reaction RuCp2* → Ru(Cp)* + (Cp)* on Al-terminated RuAl(100) precovered with 6.2 CH3 per nm², supercell area of 1.61 nm²; rev-vdW-DF2 (remark: the saddle has no imaginary mode on a rigid slab; a lower path may have been missed; DFT didn't follow the whole path); TS Ru···C distance (bond cleavage) 2.75 Å; q_Bader(ads) at the TS -1.18 e; ZPE correction to the forward barrier -0.15 eV
the reaction Ru(MeCp)2* → Ru(MeCp)* + (MeCp)* on Ru(0001) precovered with 10.1 H per nm², 1.59 nm² cell; rev-vdW-DF2 (remark: the search may have missed a lower arrangement of the layer; DFT didn't follow the whole path); TS Ru···C distance (bond cleavage) 2.19 Å; TS imaginary mode frequency with a frozen slab (absolute value) 67 cm-1; q_Bader(ads) at the TS -0.08 e; ZPE correction to the forward barrier -0.09 eV